In3Se4 (R-3m) | r2SCAN+rVV10, from the optical spectrum | Drude plasma frequency: 3.38 eV
NaMgPdAgSb2 (Pmm2) | r2SCAN+rVV10, from the optical spectrum | Drude plasma frequency: 5.09 eV
Sr3NdO4 (P2/c) | r2SCAN+rVV10, from the optical spectrum | Drude plasma frequency: 3.69 eV
Na4AuO (Cmcm) | r2SCAN, from the optical spectrum | Drude plasma frequency: 2.24 eV
ScSiS (P3m1), wavelength: 633, thickness: 10 | PBEsol, from the optical spectrum | Drude plasma frequency: 2.46 eV
Pt7S8 (Pmmm) | r2SCAN+rVV10, from the optical spectrum | Drude plasma frequency: 1.78 eV
WB4 (tungsten tetraboride) (P6_3/mmc) | r2SCAN, from the optical spectrum | Drude plasma frequency: 3.31 eV
K3Cu5Se5 (C222_1), wavelength: 633, thickness: 10 | r2SCAN+rVV10, from the optical spectrum | Drude plasma frequency: 2.89 eV
TiRuGe (P-62m) | r2SCAN, from the optical spectrum | Drude plasma frequency: 3.60 eV
Cs8Pt (I4/m) | r2SCAN, from the optical spectrum | Drude plasma frequency: 2.21 eV
K6O (I4/mmm) | r2SCAN, from the optical spectrum | Drude plasma frequency: 2.81 eV
PbLuMn2Te8 (P4mm), wavelength: 633, thickness: 10 | PBEsol, from the optical spectrum | Drude plasma frequency: 4.72 eV
Ac4AsS3 (I4/mmm) | r2SCAN, from the optical spectrum | Drude plasma frequency: 5.03 eV
Cu5S2Cl3 (Cm) | r2SCAN, from the optical spectrum | Drude plasma frequency: 2.16 eV
Sr2Te5F2 (Cmcm) | r2SCAN, from the optical spectrum | Drude plasma frequency: 7.00 eV
Ca2LaY5Te8 (R-3m) | r2SCAN+rVV10, from the optical spectrum | Drude plasma frequency: 2.77 eV
Bi17Te2 (R-3m) | r2SCAN+rVV10, from the optical spectrum | Drude plasma frequency: 2.56 eV
GaSn2Ge2 (I-4), wavelength: 633, thickness: 10 | r2SCAN+rVV10, from the optical spectrum | Drude plasma frequency: 4.18 eV
In3SnO6 (Ibca) | r2SCAN, from the optical spectrum | Drude plasma frequency: 3.02 eV
Sr4La5C18 (C2/c) | r2SCAN, from the optical spectrum | Drude plasma frequency: 2.75 eV
MgTaN2 (R-3m) | r2SCAN, from the optical spectrum | Drude plasma frequency: 5.64 eV
InTa2Nb6S24 (C2/m) | r2SCAN, from the optical spectrum | Drude plasma frequency: 4.86 eV
CaCd2 (P6_3/mmc) | r2SCAN, from the optical spectrum | Drude plasma frequency: 4.31 eV
Bi4Sc2In6Ga4O21 (Cm), wavelength: 633, thickness: 10 | r2SCAN, from the optical spectrum | Drude plasma frequency: 3.96 eV